First-principles data

## AlNbO$_{4}$ in Cmmm, in the TiNbO$_{4}$ lattice
r2SCAN+SOC results
calculated smallest direct gap: 1.801 eV